Task: estimate the HSEsol result for phenakite-type dilithium tetrafluoroberyllate.
Answer: calculated Eg 10.05 eV

Q: What does vdW-DF3-opt2 give for B2 titanium nickelide?
A: The net magnetization is 0.00 μ_B/atom.